Simulation summary

TiSi2 in Cmcm, no. 63, gold interstitial / r2SCAN meta-GGA / Bader charge on Au: -2.72 e / local magnetic moment on Au: 0 μ_B / V_rel: 30.4 Å^3 / closest Au-Si contact: 2.29 Å / closest Au-Ti contact: 2.78 Å
interstitially incorporated Au in amorphous Si3N4, charge +1, mean over cells / r2SCAN meta-GGA (remark: a learned potential made the glass; the guest binds to a flaw of the glass in some cells) / Bader net charge q_B of Au at the initial site of the migration path: 0.29 e / total magnetization at the starting point of the migration path: 0.0 μ_B / shortest interatomic distance to Au in the initial state of migration: 2.04 Å / strain energy of the glass in the initial state of migration: 0.82 eV
TaB2 in P6/mmm, no. 191, gold diffusion by exchange with a vacancy, on Ta's site, paired with a vacancy of Ta / r2SCAN meta-GGA / Q_Bader(Au), lowest-energy state: -0.40 e / m_Au, lowest-energy state: 0 μ_B / relaxation volume in the lowest-energy state: 3.3 Å^3 / shortest Au-B distance in the lowest-energy state: 2.07 Å
Ru in P6_3/mmc, no. 194, brittle cleavage along a (0001) sheet of Au solutes occupying Ru lattice sites, 3.95 Au per nm² or 1 per 4 primitive cells of the plane, neutral cell, cut between atomic planes 2.13 Å apart, with Au on the relaxed surface after cleaving / r2SCAN meta-GGA / Bader charge on Au: -0.47 e / closest Au-Ru contact: 2.722 Å / vertical position of Au with respect to the outermost host atom (positive outward): 0.31 Å
an extra Au atom in hydrogenated amorphous silicon nitride (SiN:H) with 20% H, charge +1, mean over cells' lowest sites / r2SCAN meta-GGA (remark: the glass is a bond-switching model; the guest binds to a flaw of the glass in some cells) / Bader charge of Au: -0.68 e / net magnetic moment (spin): 0.0 μ_B
interstitially incorporated Au in amorphous Si2N2O, charge 0, mean over cells / r2SCAN meta-GGA (remark: a learned potential made the glass; charge or spin leaves the guest in some cells) / Bader net charge q_B of Au at the initial site of the migration path: -0.39 e / total magnetization at the starting point of the migration path: 1 μ_B / shortest interatomic distance to Au in the initial state of migration: 2.19 Å / strain energy of the glass in the initial state of migration: 2.53 eV